compound & symmetry & system & method & result \\
\hline
MgNiSi & Pnma & (100)-oriented surface, no spin & DFT-r2SCAN & E$_{vac}$ − E$_{F}$ 3.25 eV \\
AgCuZnBr$_{4}$ & I$\bar{4}$ & (001)-oriented surface & the study of adsorption in HSE06 (starting from r2SCAN's structures) & ΔE$_{ads}$(CO) at the HSE06 level -0.60 eV \\